Computed values

Ba3Bi2O6 (I4/mmm); r2SCAN+rVV10; magnetic moment 0.00 μB per atom
Os2Si3 (P-4c2); HSE; magnetic moment 0.00 μB per atom